compound & space group & system & theory & result \\
\hline
triclinic WLi4O5 & P-1 & conduction electrons & HSE06 + spin-orbit coupling & Seebeck coefficient at 600 K (doping 1e+18 per cm³) -789 μV/K; Seebeck coefficient at 600 K (doping 1e+19 per cm³) -590 μV/K; Seebeck coefficient at 600 K (doping 1e+20 per cm³) -392 μV/K; Seebeck coefficient at 600 K (doping 1e+21 per cm³) -191 μV/K \\
CaTiGeO5 & C2/c & holes & r²SCAN + spin-orbit coupling & Seebeck coefficient at 600 K (doping 1e+18 per cm³) 806 μV/K; Seebeck coefficient at 600 K (doping 1e+19 per cm³) 608 μV/K; Seebeck coefficient at 600 K (doping 1e+20 per cm³) 410 μV/K; Seebeck coefficient at 600 K (doping 1e+21 per cm³) 215 μV/K \\
monoclinic SnC2O4 & C2/c & free holes & r²SCAN + spin-orbit coupling & Seebeck coefficient at 600 K (doping 1e+18 per cm³) 783 μV/K; Seebeck coefficient at 600 K (doping 1e+19 per cm³) 584 μV/K; Seebeck coefficient at 600 K (doping 1e+20 per cm³) 386 μV/K; Seebeck coefficient at 600 K (doping 1e+21 per cm³) 186 μV/K \\
monetite (CaHPO4) & P1 & conduction electrons & r²SCAN + spin-orbit coupling & Seebeck coefficient at 600 K (doping 1e+18 per cm³) -503 μV/K; Seebeck coefficient at 600 K (doping 1e+19 per cm³) -307 μV/K; Seebeck coefficient at 600 K (doping 1e+20 per cm³) -132 μV/K \\